Compound  System  Method  Remark  Result
thermal ALD of NiSi on Ni/Si-terminated NiSi(010) (axes b < a < c) from Ni(Me-amd)2, then SiH3N(CH3)2  doses: 10 Pa for 2 s then 100 Pa for 10 s, with 5 s purges, Me-amd: N,N'-dimethylacetamidinate  a mean-field microkinetic model on r2SCAN+rVV10//rev-vdW-DF2 (worse than guessing on published processes)  this model missed its lab check; growth from the precursor alone may be false; the precursor already loosens a ligand as it lands; the model has no sink for the precursor's carbon, so any that stays limits growth; saturation is unsure, as dense layers rebuild the surface; self-limited growth, off the film's composition, with solid Si3N4 favoured  net per-cycle Ni growth at 200 °C 2.7 atoms/nm²; net per-cycle Si growth at 200 °C 5.4 atoms/nm²
thermal ALD of Ni on Ni(111) from NiCl2, then chd  doses: 10 Pa for 2 s then 100 Pa for 10 s, with 5 s purges, chd: 1,3-cyclohexadiene  a mean-field microkinetic model on r2SCAN+rVV10//rev-vdW-DF2 (worse than guessing on published processes)  this model missed its lab check; growth may be false or begin too cold, as the functionals may put it too far downhill; no growth of Ni, with solid NiCl2 favoured  net per-cycle Ni growth at 100 °C 0.00 atoms/nm²; net per-cycle Ni growth at 200 °C 0.00 atoms/nm²; net per-cycle Ni growth at 300 °C 0.00 atoms/nm²